First-principles data

Within PBE0-D3(BJ)//ωB97X-D3(BJ), the vapor-phase conversion of Al(CH3)2Cl and SiCl4 into Al(CH3)Cl2 and SiCl3CH3 by exchange of ligands (remark: not checked against measurements) is found to have an activation enthalpy at 298 K (from separated reactants, singlet path) of 76.3 kJ/mol.
the gas-phase reaction P(NEt2)3 + NH3 → P(NH2)(NEt2)2 + HNEt2 was studied in PBE0-D3(BJ) (remark: not checked against measurements; the barrier from the reactants' complex may be much higher), where its activation enthalpy at 298 K (one step, from separated reactants) equals 205.7 kJ/mol and its activation entropy at 298 K and 1 bar (one step, from separated reactants) equals -171 J/(mol K).
Within r2SCAN-D4//ωB97M-V, the gas-phase reaction W(OEt)5 → W(OH)(OEt)4 + C2H4 (remark: not checked against measurements; the program warned about an electronic state) is found to have an activation enthalpy at 298 K (one step) of 206.1 kJ/mol.
Within r2SCAN+rVV10//PBE0-D3(BJ), the gas-phase reaction Ta(N(CH3)2)5 → Ta(CH3NCH2)(N(CH3)2)3 + HN(CH3)2 (remark: the same calculation in ωB97M-V missed its lab check on main-group barriers) is found to have an activation enthalpy at 298 K (one step) of 130.2 kJ/mol.
Within r2SCAN-D4//ωB97X-D3(BJ), the gas-phase abstraction Ru(EtCp)(dmpd) + OH → Ru(cyclo[C(CH2CH2)CHCHCHCH])(dmpd) + H2O (dmpd: 2,4-dimethylpentadienyl) (remark: the same calculation in ωB97M-V missed its lab check on activation energies; the saddle lies below the separated products) is found to have an activation enthalpy at 298 K (from separated reactants, doublet path) of -44.8 kJ/mol.
Within ωB97M-V//ωB97X-D3(BJ), the oxidative-addition pathway from Ir(acac)(CO) + CH3OH to IrH(CH3O)(acac)(CO) in the gas phase (acac: acetylacetonate) (remark: this method missed its lab check on activation energies) is found to have an activation enthalpy at 298 K (from separated reactants, singlet path) of -48.1 kJ/mol.
Within ωB97M-V, the gas-phase reaction AlMe2(NEtMe) → AlMe2(NHMe) + C2H4 (remark: not checked against measurements) is found to have an activation enthalpy at 298 K (one step) of 293.9 kJ/mol, a Gibbs energy of activation at 298 K and 1 bar (one step) of 292 kJ/mol, a Gibbs energy of activation at 500 K and 1 bar (one step) of 290 kJ/mol, a Gibbs energy of activation at 700 K and 1 bar (one step) of 288 kJ/mol and an activation entropy at 298 K and 1 bar (one step) of 7 J/(mol K).
the gas-phase reaction SiH3(NSi2H6) → SiH(NSi2H6) + H2 (NSi2H6: disilylamido) was studied in r2SCAN-D4//PBE0-D3(BJ) (remark: the same calculation in ωB97M-V missed its lab check), where its activation enthalpy at 298 K (one step) equals 239.5 kJ/mol.